Pt3TeSe5, Bi substituting for Te in a sheet, 1 in 4 by DFT-PBEsol -> substitution energy 1.02 eV
HfSc5Au8 (space group Cmmm) by DFT (r2SCAN) -> formation energy -0.72 eV/atom
VNiGe (space group Pnma, #62), (001) surface, slab thickness = 7.0 Å by OFR2 -> density of states within about 0.2 eV of the Fermi level 0.947 states/eV per atom
Cs2SrMnBr6 (space group P-3m1, #164), (10-10) surface, slab thickness = 20.0 Å by HISS -> net magnetic moment 0.50 μB/atom
HfZrPd4In2 (space group P-6m2), neutral Pd vacancy (next to 3 Hf, 3 In, 4 Pd and 1 Zr), 32-atom cell by vdW-DF3-opt1 -> density of states within about 0.4 eV of the Fermi level 0.555 states/eV per atom
Ca2AlGeAs (space group P21/m), (010) surface, 16.9 Å film by PBEsol+D3(BJ) -> electron affinity 3.18 eV
BaNi2Ga2 (space group I4/mmm, #139), (100) surface, slab thickness = 10.4 Å by DFT (r2SCAN) -> mean distance to the nearest neighbour 2.585 Å, distance between the film's outermost nuclei 8.616 Å, shortest distance between two atoms 2.377 Å
Ag4Al5 (space group P-1) by PET-MAD-S 1.6 (machine-learned potential) -> volume 16.4 Å³/atom
Mo6C2AsP (space group Amm2, #38) by PET-OMat-S (machine-learned potential) -> highest zone-centre vibration of the computed cell 690.3 cm⁻¹
Mg2PtGaO6 (space group R3, #146), neutral O vacancy defect (Vac_O) (site 2 of 2), supercell of 40 atoms by DFT (r2SCAN) -> mean outward shift of the defect site's first shell of neighbours 0.148 Å, largest shift of a host atom 0.208 Å
PdIn (space group Pm-3m) by hybrid DFT (HSE06) -> volume 17.5 Å³/atom
Mg2ScZn (space group I4/mmm, #139) by SOGGA -> density of states within about 0.2 eV of the Fermi level 0.456 states/eV per atom